Computed values

N on O's site next to S on O's site in wurtzite ZnO (P63mc) (charge 0, spin 1/2, about Cs symmetry, nucleus: S with 4 Zn at 2.25 to 2.29 Å, part of the defect, 3.15 Å from the atom with the most spin) was studied in r²SCAN on HSE06 geometries (remark: the isotropic part lacks core polarization), where its ³³S hfcc a_iso equals 22.4 MHz and its ³³S axial hyperfine coupling constant b (where A∥ = a + 2b) equals 12.4 MHz.